rev-vdW-DF2 predicts that the reaction SiH3N(CH3)2* → N(CH3)2* + SiH3* on Si-terminated tetragonal WSi2(112) precovered with 9.6 CO per nm² (1.24 nm² cell) (remark: the layer has a lower arrangement that the search missed; the surface itself rearranges; counts from the reactant's rearranged layer; the top may be too high, as its layer is in a higher form than the reactant's; the search may have missed a lower arrangement of the layer; may include a further rebuilding of the surface; the layer is metastable) has a d(N–Si) at the transition state for the bond being cleaved of 2.17 Å, an absolute value of the transition-state imaginary frequency, frozen slab of 158 cm-1, a transition-state net Bader charge of the adsorbate of -0.22 e and a ZPE difference between transition state and initial state of 0.02 eV.
rev-vdW-DF2 predicts that surface reaction SiH₃N(CH₃)₂* → N(CH₃)₂* + SiH₃* over Si-terminated tetragonal MoSi₂(112) pre-covered by 5.6 I atoms per square nanometre (supercell area of 1.24 nm²) (remark: the surface itself rearranges; the layer rearranges into a higher form than its reference, and a lower one may exist; the search may have missed a lower arrangement of the layer) has a d(N–Si) at the transition state for the bond being cleaved of 2.33 Å, an absolute value of the transition-state imaginary frequency, frozen slab of 136 cm-1, a transition-state net Bader charge of the adsorbate of -0.56 e and a ZPE difference between transition state and initial state of -0.05 eV.